Simulation summary

With harmonic transition-state theory on r²SCAN+rVV10//rev-vdW-DF2, we obtain for the surface reaction AlH3Cl_ads → AlH3_ads + Cl_ads on NiAl(110), Al/Ni termination (remark: the same calculation in rev-vdW-DF2 missed its lab check on barriers; no saddle was found on the path) a log10 of the forward rate constant in s⁻¹ at 200 °C of 6.3, a log10 of the forward rate constant in s⁻¹ at 300 °C of 7.5 and a log10 of the forward rate constant in s⁻¹ at 400 °C of 8.4.